First-principles data

At the rev-vdW-DF2 level, the surface reaction N2H4(ads) → 2 NH2(ads) on Mo(110) with PF3 preadsorbed at a coverage of 3.6 nm⁻² (1.12 nm² cell) shows a stretched N–N distance of the dissociating bond in the transition state of 1.85 Å, an imaginary frequency of the transition state (magnitude, rigid slab) of 538 cm⁻¹, a Bader charge on the adsorbate in the transition state (net) of -0.11 e and a ZPVE correction to the forward barrier height of -0.12 eV.
At the HSE06 hybrid DFT level, the point defect Sr_{As} in diarsenic triselenide (As2Se3) (C2/m) (on the 4i site with 3 Se neighbours at a mean 2.47 Å) (remark: a charge may not be stable; a further charge may be stable; this method missed its lab check) shows a highest stable charge state of 1 e and a lowest stable charge state q of -1 e.
According to LAK on r²SCAN geometries, an O atom (bonded to 3 Ga; 2.83 Å from the defect) at an O vacancy holding two H (charge +2; as one H on metal and a hydroxyl; the missing O was bonded to 3 Ga; nearest metals Ga at 1.7 Å, Ga at 2.1 Å, Ga at 2.9 Å, Ga at 3.3 Å and Ga at 3.4 Å) in non-crystalline Ga2O3 (remark: such values missed their lab check; a learned potential made the glass) has a C_Q(¹⁷O) of 5.42 MHz.
According to DFT (PBEsol), diffusion of the pair of substitutional P and a vacancy on Al sites along the Σ5 (310)[001] symmetric tilt grain boundary in CsCl-type RhAl (remark: not checked against measurements) has a migration activation energy Ea,m parallel to [001] of 1.57 eV.
At the rev-vdW-DF2 level, gaseous Ga2(C5H12N3)2(NMe2)4 (C5H12N3 has SMILES CN(C)C(=[N-])N(C)C) (from the crystal with space group P-1, 2 formula units per primitive cell, hypothetical packing copied from the Al analogue, an ordered model of a disordered crystal) shows a total dipole moment of 0.02 D and a mean distance between bonded gallium and nitrogen atoms of 1.935 Å.
At the HSE06 hybrid DFT level, the Al_{Si}–Al_{Si} complex in sinoite (disilicon dinitride oxide) (charge 0, spin 1, about C1 symmetry, nucleus: Al with 1 O at 1.70 Å and 3 N at 1.81 to 1.87 Å, part of the defect, 1.87 Å from the atom with the most spin) (remark: the isotropic part lacks core polarization) shows an isotropic hyperfine parameter a for ²⁷Al of -11.5 MHz and an axial part b of the aluminum-27 hyperfine interaction (A∥ = A_iso + 2b) of -0.26 MHz.
At the r²SCAN+rVV10 level, a Ge atom (in GeH3; bonded to 3 H, and to Al of the surface) of the adsorbed product of the step GeH4 → GeH3* + H* on bare (111)-oriented aluminum surface (coverage 0.91 per nm²) (remark: the product may have lower forms) shows a Ge–H bond length of 1.54 Å, an interatomic distance of the Ge-Al bond (adsorbate to substrate) of 2.52 Å and a height h above the top non-H atom of the adsorbate-free slab of 2.8 Å.
According to LC-ωPBE-D3(BJ)/SMD//B3LYP-D4 with no outer waters and a literature proton hydration energy, aqueous dissociation ([Co(C2HO4)(H2O)5]^2+ = [Co(C2O4)(H2O)4]^+ + H2O + H^+) (ligand, in any protonation state: oxalate) (remark: the same calculation in ωB97M-V/SMD missed its lab check; the method's mean absolute error on like measurements is 4.1 log units) has a pKa (25 °C) of -11.6.
According to rev-vdW-DF2//r²SCAN+rVV10, the etch reaction BaF2(s) + 2 CH3OH(g) → Ba(OCH3)2(g) + 2 HF(g) of BaF2 bulk (Fm-3m) (remark: only r2SCAN+rVV10 has a lab check's verdict) has a ΔE_overall per atom removed of 5.15 eV.
According to ωB97X-D3(BJ), gaseous Co(acac)(CO)⁺ (quartet, cation of: (acetylacetonato)(carbonyl)cobalt) has a Co–O interatomic distance (central atom to ligand) of 1.845 Å, a Co–C interatomic distance (central atom to ligand) of 2.065 Å, a bond angle ∠(C–Co–O) of 126 degrees and a bond angle ∠(O–Co–O) of 100 degrees.
At the DFT (PBEsol) level, an isolated tungsten adatom on the (111) surface of iridium subjected to 1.5% tensile biaxial strain (remark: the same calculation in r2SCAN+rVV10 missed its lab check on metal adatoms) shows an adatom adsorption energy E_ads (gas-phase atom as zero, negative if bound) of -7.674 eV.
At the DFT (PBEsol) level, a single B-step kink (close-packed step, triangular microfacet) on (111) of platinum (Pt) (Fm-3m) (unreconstructed, from the vicinal (13 15 7) surface with kinks 9.7 Å apart and terraces 8.0 Å wide, for the Pt atom with 8 neighbours within 3.32 Å) shows a displacement Δz from the ideal bulk site along the outward normal of the vicinal surface of -0.12 Å, an average change from bulk in the lengths of bonds to neighboring atoms of -1.3 % and a centre of gravity of the occupied d states referenced to the Fermi energy of -2.72 eV.
According to HSE06 hybrid DFT, Pt on Cd's site in zinc-blende CdS (F-43m) (remark: spin-orbit coupling matters here, and is left out; less sure for a partly filled d or f shell) has a donor level (1+/0) above Ev of 0.84 eV, a donor level (1+/0) below Ec of 1.26 eV, an acceptor level (0/1-) above Ev of 1.74 eV and an acceptor level (0/1-) below Ec of 0.37 eV.
According to ωB97M-V//ωB97X-D3(BJ), the encounter complex in the gas-phase protolytic reaction of ScClF2 with HF yielding ScF3 and HCl (singlet) (remark: not checked against measurements) has a relative enthalpy ΔH at 298 K (isolated reactants taken as zero) of -77.9 kJ mol⁻¹.
At the optB86b-vdW on r²SCAN geometries level, Re solute in tungsten silicide (WSi2) (I4/mmm) (rich limits set by the pure elements or spontaneous vacancies, ignoring other compounds) (remark: the same calculation in r2SCAN missed its lab check; may not be converged with the cell's size; this route is in doubt) shows a Q (V_W mechanism, equilibrium, W-rich, from the most stable site) of 9.40 eV and an equilibrium Ea for W-vacancy-assisted diffusion from the ground-state site, Si-rich of 8.48 eV.
According to LAK on r²SCAN geometries, an O atom (bonded to 2 In and 2 Zn at 1.97 to 2.24 Å) in amorphous InZnO_x (In/Zn = 1/3) (defect-free, quenched sample 5) (remark: such values missed their lab check; a learned potential made the glass) has a C_Q(¹⁷O) of 2.27 MHz.
According to r2SCAN meta-GGA, an O atom (bonded to 2 In and 1 Zn; 3.25 Å from the defect) at an O vacancy with one H 6.0 Å away (charge -1; as H on metal; the missing O was bonded to 1 In and 2 Ga; the metals nearest to the vacant site are In at 2.0 Å, Zn at 2.3 Å, Ga at 2.5 Å, Ga at 3.0 Å and In at 3.1 Å) in amorphous In-Ga-Zn oxide (In:Ga:Zn = 2:3:1) (remark: such values missed their lab check; a learned potential made the glass; it may ionize in a larger cell; metals trap two of the electrons, and in HSE06 such forms are almost never as stable as charge +1) has a C_Q(¹⁷O) of 5.30 MHz and an asymmetry parameter of the nuclear quadrupole interaction of 0.37.
At the HSE06 on r²SCAN+rVV10 geometries level, polar Pca2₁ Hf0.5Zr0.5O2 containing Mg on 6.25% of cation sites together with compensating O-site vacancies on 3.12% of O sites ((001) film at -2% biaxial strain, one quasi-random Hf15Zr15Mg2O62 cell, uniform polarization reversal through the tetragonal structure) shows a calculated electronic band gap (at the transition state) of 5.58 eV.
At the DFT-LDA level, oxygen-doped wurtzite AlN (6.25% of the anion sites) with 2.08% compensating cation vacancies ((0001) film at +3% biaxial strain, Al47N45O3 cell, uniform polarization reversal through the layered hexagonal structure) (remark: the same calculation in r2SCAN+rVV10 missed its lab check; real films switch at far lower fields) shows an Ec (intrinsic, max. path slope, forward) of 20.7 MV/cm and an intrinsic Ec from the steepest slope of the path (backward) of 20.7 MV/cm.
At the optB88-vdW//rev-vdW-DF2 level, the reaction ScCp3* → ScCp2* + (Cp)* on Al/Sc-terminated Al3Sc(111) precovered with 6.9 CH3 per nm² (2.03 nm² cell) (remark: the same calculation in rev-vdW-DF2 missed its lab check on clean surfaces' barriers; the surface itself rearranges; the layer rearranges into a higher form than its reference, and a lower one may exist; only an estimate, as no saddle converged) shows an intrinsic activation energy of the surface step, from the adsorbed reactant of 0.70 eV.
At the r²SCAN on HSE06 geometries level, the N_{C}–Al_{C} complex in diamond (carbon) (charge +1, spin 1/2, about Cs symmetry, nucleus: C with 4 C at 1.49 to 1.56 Å, 1.49 Å from the atom with the most spin, mean of 2 alike) (remark: probably depends on the cell's size) shows a Voronoi spin population of the atom of 0.007 electrons.
According to DD-PBE0 on HSE06 geometries, the Si_{Zr}–Mg_{Zr} complex in m-zirconium(IV) oxide (charge -1, spin 1/2, about C1 symmetry, nucleus: Si with 4 O at 1.60 to 1.68 Å, part of the defect, 3.28 Å from the atom with the most spin) (remark: this charge is never the stable one; the isotropic part lacks core polarization) has an isotropic HFCC of ²⁹Si of 1.52 MHz and a ²⁹Si anisotropic HFCC A_aniso (A∥ = A_iso + 2A_aniso) of -0.44 MHz.
At the RPBE on rescaled r²SCAN geometries level, the defect pair formed by two off-centre Cl-on-Ru substitutionals in elemental ruthenium (Ru) (P63/mmc) (96-site supercell) (remark: the same calculation in r2SCAN missed its lab check on indium's pairs in Cu and Ag; may include binding to the vacancy beside Cl; the two sharing one site, which wasn't tried, may be lower) shows a binding energy of the lowest-energy configuration found (positive = attractive) of 1.067 eV.
At the HSE06 ΔSCF level, an In atom (bonded to 4 O at 1.98 to 2.20 Å; 3.3 Å from the defect's centre; 6.7 Å into the amorphous In3GaZn2O8 from the other interface) at an O vacancy (charge 0; 6.8 Å into the amorphous In3GaZn2O8 from the interface) in a stack of amorphous Al2O3 on amorphous In3GaZn2O8 (remark: atoms' shifts narrowly missed their lab check; one small model of the interface; includes a wider rearrangement of the stack; atoms move off their sites) shows an In 3d core-level shift relative to the same atom in the defect-free structure of 0.00 eV.